Simulation summary

At the DFT (r2SCAN) level, a Zn-on-In antisite defect (Zn$_{In}$) in indium gallium zinc oxide (P2/m) (with its cations ordered, on the In site with 6 O neighbours at a mean 2.19 Å, net spin 1 μB at charge 0 and 0 μB at charge -1, in a metastable form at charge -1) (remark: such values missed their lab check) shows a 1D effective phonon energy ħΩ, charge 0, 0/-1 CCD of 32 meV, an E(q = -1, R$_{eq}$ of q = 0) − E(q = -1, R$_{eq}$ of q = -1) of 0.44 eV, a S (q = -1, from the q = 0 geometry) of 8.0, a 1D effective phonon energy ħΩ, charge -1, 0/-1 CCD of 42 meV and a PL FWHM (0 K, electron capture, initial charge 0) of 0.40 eV.

At the hybrid DFT (HSE06) level, Be on Hf's site in monoclinic HfO2 (P21/c) (net spin 0 μB at charge 0 and 1 μB at charge -1, in a metastable form at charge -1) (remark: it has rearranged away from the named sites; the same atoms are lower as another defect; one charge is never the lowest (negative U); one vibration describes it poorly; such values missed their lab check) shows a 1D effective phonon energy ħΩ, charge 0, 0/-1 CCD of 89 meV, a S (q = -1, from the q = 0 geometry) of 120 and a 1D effective phonon energy ħΩ, charge -1, 0/-1 CCD of 32 meV.